First-principles data

| compound | case | theory | remark | Bader charge of N (ground state) [e] | Bader charge of N (with the core hole, counting its charge) [e] | adsorbate's gain of Bader electrons with the core hole (which overstates the charge transfer) | range of the initial-state N 1s shifts over the like atoms (highest less lowest) [eV] |
|---|---|---|---|---|---|---|---|
| clean β-Si3N4(10-10) slab | N atom (bonded to 2 C and Hf, and to Si of the surface; one of 2 alike) of intact adsorbed Hf(NMe2)4, adsorption density 0.76 nm⁻² | r²SCAN on r²SCAN+rVV10 geometries | at best metastable, as a reacted form is lower; a bond of the surface opens | -1.53 | -1.33 | 0.17 | 0.08 |